Computed values

Q: What does r2SCAN+D3(BJ) give for a (1 1 0)-oriented tetragonal CaISbSr surface (space group P4/mmm, no. 123) (film 16.5 angstroms in thickness)?
A: The ionization potential (IP) is 3.55 eV.

Task: estimate the DFT-PBEsol result for Sr_Ba in cubic barium fluoride (site fraction 1/8) (remark: doubtful: it includes the strain energy of another functional's geometry).
Answer: substitution energy E_sub -0.06 eV

Task: estimate the vdW-DF-C09 result for V_Cu⁰ in hexagonal AlCu (space group P-6m2, no. 187) (36-atom host supercell) (remark: doubtful).
Answer: DOS near EF (about ±0.4 eV) 0.227 states/eV per atom

Q: What does DFT (LDA) give for the (010) surface of Ca2GaSn (space group Amm2) (6.8 Å film) (remark: doubtful: it includes the strain energy of another functional's geometry)?
A: The surface energy per unit area is 0.97 J/m^2.

Q: What does optB88-vdW give for the (11-20) surface of Zn5S4Se (space group R3m) (5.7 Å film)?
A: The calculated direct gap Eg,dir is 2.454 eV.

Task: estimate the DFT-r2SCAN result for the (10-10) surface of NbCo3 (space group P63/mmc) (9.0 Å film).
Answer: DOS near EF (about ±0.2 eV) 1.307 states/eV per atom

Task: estimate the DFT-r2SCAN result for a neutral Cu vacancy (site 3 of 3) in AgCu5Sn2 (space group Pmm2) (32-atom cell).
Answer: DOS near EF (about ±0.4 eV) 0.271 states/eV per atom

Task: estimate the PET-MAD-S 1.6 (machine-learned potential) result for cubic Au4Cs3Rb (space group Im-3m, no. 229).
Answer: mean atomic volume 37.5 Å³/atom

Task: estimate the PBE0@PBE result for a (1 0 0)-oriented orthorhombic F4HgZn surface (space group Cmmm, no. 65) (film 14.0 angstroms in thickness).
Answer: ionization potential (IP) 9.95 eV

Q: What does DFT-PBEsol give for A15 GaNb3?
A: The formation enthalpy is -0.21 eV atom⁻¹.

Task: estimate the DFT (LDA) result for Al_Zr⁰ in D022 zirconium trialuminide (aluminum-rich, 36 atoms/cell) (remark: doubtful: it includes the strain energy of another functional's geometry).
Answer: formation energy E_f 0.84 eV

Task: estimate the DFT-r2SCAN result for Al_Ge (site 1 of 12) in triclinic Ge6Si (space group P1, no. 1) (site fraction 1/24) (remark: doubtful: it includes the strain energy of another functional's geometry).
Answer: substitution energy E_sub 0.40 eV

Q: What does DFT-r2SCAN give for the (100) surface of LaGeSn (space group I-4m2) (8.7 Å film)?
A: The vacuum work function is 3.06 eV.

Task: estimate the DFT-HSE06 result for a (11-20)-oriented slab of AlInN2 (ca. 8 Å thick, in the ordered crystal's own setting).
Answer: calculated direct gap Eg,dir 2.138 eV

Task: estimate the DFT (LDA) result for In_Al⁰ in rhombohedral AlGa2InO6 (space group R3, no. 146) (vs. pure elements, 40 atoms/cell) (remark: doubtful: it includes the strain energy of another functional's geometry).
Answer: formation energy E_f 4.31 eV

Task: estimate the DFT-PBEsol result for a (1 0 0)-oriented orthorhombic CdPt2Sr2 surface (space group Immm, no. 71) (film 9.1 angstroms in thickness).
Answer: average nearest-neighbor distance 2.789 angstrom, slab thickness between the outermost nuclei 7.071 angstrom and separation of the closest pair of atoms 2.593 angstrom

Q: What does DFT-PBE give for a neutral Zn vacancy in ZnAl2Se4 (space group I-4) (35-atom cell)?
A: The mean outward relaxation of the nearest neighbours around the defect is -0.086 angstrom and the maximum displacement of a host atom from its unrelaxed position is 0.103 angstrom.

Q: What does DFT-PBE give for YInScAlN4 (space group Cm)?
A: The separation of the closest pair of atoms is 1.929 angstrom.

Task: estimate the rVV10 result for V_Te⁰ (next to 3 Bi) in rhombohedral Bi2GeTe4 (space group R3m, no. 160) (28-atom host supercell).
Answer: mean outward relaxation of the nearest neighbours around the defect -0.130 angstrom and maximum displacement of a host atom from its unrelaxed position 0.184 angstrom

Q: What does DFT-r2SCAN give for In2AlGaAs3Sb (space group Pm)?
A: The lattice parameter a is 7.376 angstrom, the lattice constant b is 4.227 angstrom and the unit cell dimension c is 7.390 angstrom.

Task: estimate the DFT (LDA) result for a two-dimensional crystal of monoclinic CdH4O4Zn (space group P2/m, no. 10) (1 ML) (remark: doubtful: it includes the strain energy of another functional's geometry).
Answer: formation enthalpy -1.23 eV atom⁻¹

Q: What does PBE+D3(BJ) give for monoclinic Br3I5Mg4 (space group Cm, no. 8)?
A: The formation enthalpy is -1.49 eV atom⁻¹.

Q: What does DFT-PBEsol give for orthorhombic GePdPtSi (space group Pmn2_1, no. 31) (remark: doubtful: it includes the strain energy of another functional's geometry)?
A: The formation enthalpy is -0.55 eV atom⁻¹.

Task: estimate the PBE+D3(BJ) result for a sheet of InTeI (space group P21/c) (1 layer).
Answer: ionization potential (IP) 5.73 eV